Within r2SCAN, Au2InSn in Pmmn is found to have a shear modulus of 23.0 GPa, a Young's modulus of 63.6 GPa, a Poisson ratio of 0.38, a density of 11.6 g/cm³, a hydrostatic bulk modulus of 87.3 GPa and a universal anisotropy index of 2.0.
Nb4SnC2As in P-6m2 was studied in r2SCAN, where its plasma frequency equals 4.75 eV, its rms Fermi velocity equals 5.19 ×10⁵ m/s, its resistivity times mean free path equals 12.6 ×10⁻¹⁶ Ω m², its lowest plasma frequency equals 3.46 eV, its highest plasma frequency equals 5.28 eV and its resistivity times mean free path along best axis equals 10.3 ×10⁻¹⁶ Ω m².
Within HSE06, Cs3Pm2ErTe6 in C2/m (remark: 4f levels left out) is found to have a computed least direct gap of 2.47 eV, a computed band gap with spin-orbit coupling of 1.59 eV and a computed least direct gap with spin-orbit coupling of 2.35 eV.
CaSn2O4 in Imma was studied in r2SCAN, where its electrons per atom (filled shells, Sn 5s) equals 1.1, its band centre from the valence band top (filled shells, Sn 5s) equals -5.64 eV, its electrons per atom (filled shells, Sn 5p) equals 1.0, its band centre from the valence band top (filled shells, Sn 5p) equals -4.34 eV, its electrons per atom (filled shells, O 2p) equals 5.1 and its band centre from the valence band top (filled shells, O 2p) equals -3.64 eV.
SrCaZnGa in Amm2 was studied in r2SCAN, where its elastic constant (C11) equals 77.5 GPa, its elastic constant (C12) equals 22.6 GPa, its elastic constant (C13) equals 24.8 GPa, its elastic constant (C22) equals 34.3 GPa, its elastic constant (C23) equals 24.2 GPa and its elastic constant (C33) equals 40.2 GPa.
Within r2SCAN, Fe4Ni3Pt4 in Immm is found to have a states at the Fermi level of 0.66 per eV per atom.
Within r2SCAN+rVV10, Cs8HBr4Cl3 in R-3m is found to have a quadrupole coupling size (Cl) of 0.541 MHz and a highest NQR line (Cl) of 0.289 MHz.
PtRhSe4 in P2/m was studied in r2SCAN+rVV10, where its unscreened plasma energy of free electrons equals 4.00 eV, its least unscreened plasma energy over polarisations equals 3.22 eV, its lowest plasmon equals 5.61 eV, its sunlight absorbed by an opaque piece equals 48 %, its daylight through a 10 nm film equals 22 % and its width of hyperbolic range equals 0.00 eV.
Within r2SCAN, RbK2GdNb2O8 in P-3m1 is found to have a net moment of 0.50 μB per atom.
Within r2SCAN, Ca2HfTiO6 in P21/c is found to have a mean electron mass of 1.30 electron masses.
spinel CdRh2O4 was studied in r2SCAN, where its electrons per atom (filled shells, Cd 4d) equals 9.9, its band centre from the valence band top (filled shells, Cd 4d) equals -8.10 eV, its electrons per atom (filled shells, Rh 4d) equals 7.3, its band centre from the valence band top (filled shells, Rh 4d) equals -2.14 eV, its electrons per atom (filled shells, O 2p) equals 5.0 and its band centre from the valence band top (filled shells, O 2p) equals -4.56 eV.
Within r2SCAN, CsRbSiO3 in C2/m is found to have an electron density of states mass of 0.41 m_e, an effective density of conduction states at 300 K of 6.6e+18 per cm³, a distance to the next conduction band of 1.42 eV, a hole mass of 13 m_e, a hole density of states mass of 12 m_e and an effective density of valence states at 300 K of 1.1e+21 per cm³.
Within r2SCAN+U shifted to the HSE06 gap, TlWF6 in P-1 is found to have a refractive index at 589 nm (at 30° from a) of 1.74, a refractive index at 589 nm (at 30° from b) of 1.76 and a refractive index at 589 nm (at 54° from c) of 1.78.
Within r2SCAN, MnTi2Se4 in C2/m is found to have a volume of 20.5 Å³ per atom.
Within r2SCAN, FeBe4Al in F-43m is found to have an electrons outside the atoms per formula unit of 4.57.
Within r2SCAN, MgCu2 in Fd-3m is found to have an elastic constant (C11) of 130 GPa, an elastic constant (C12) of 91.3 GPa and an elastic constant (C44) of 46.7 GPa. Experiment gives it a C11 of 125 GPa, a C12 of 71.7 GPa and a C44 of 42.3 GPa.